formula	symmetry	method	result
Ba2CoO3	Immm	r²SCAN+rVV10, with HSE06's ε∞	ω_max(Γ) with LO–TO splitting 643 cm⁻¹; total bandwidth of hyperbolic dispersion 435 cm⁻¹
Sr2LuRuO6	P21/c	r²SCAN, with HSE06's ε∞	ω_max(Γ) with LO–TO splitting 765 cm⁻¹; birefringence Δn at zero frequency 0.22
rhombohedral Mn3WO6	R-3	r²SCAN+U, with HSE06's ε∞	ω_max(Γ) with LO–TO splitting 806 cm⁻¹; birefringence Δn at zero frequency 1.348
monoclinic Ti2Si2O7	C2/m	r²SCAN+rVV10, with HSE06's ε∞	ω_max(Γ) with LO–TO splitting 1257 cm⁻¹
CdMnSn2O6	R3	r²SCAN, with HSE06's ε∞	ω_max(Γ) with LO–TO splitting 639 cm⁻¹; birefringence Δn at zero frequency 0.388
monoclinic Ba2VO4	P2_1/c	r²SCAN+U, with HSE06's ε∞	ω_max(Γ) with LO–TO splitting 802 cm⁻¹; highest principal index of refraction 1.94
orthorhombic SnVO4	Cmmm	r²SCAN+U, with HSE06's ε∞	ω_max(Γ) with LO–TO splitting 854 cm⁻¹; highest principal index of refraction 2.43
CuMnO2	C2/m	r²SCAN, with HSE06's ε∞	ω_max(Γ) with LO–TO splitting 745 cm⁻¹; birefringence Δn at zero frequency 1.04
Y2NiMnO6	P21/c	r²SCAN+U, with HSE06's ε∞	ω_max(Γ) with LO–TO splitting 697 cm⁻¹; highest principal index of refraction 2.32
cubic Sc3VO6	Ia-3	r²SCAN+U, with HSE06's ε∞	ω_max(Γ) with LO–TO splitting 732 cm⁻¹
monoclinic Sr2GdRuO6	P2_1/c	r²SCAN, with HSE06's ε∞	ω_max(Γ) with LO–TO splitting 745 cm⁻¹
orthorhombic K3MoO4	Pmn2_1	r²SCAN, with HSE06's ε∞	ω_max(Γ) with LO–TO splitting 789 cm⁻¹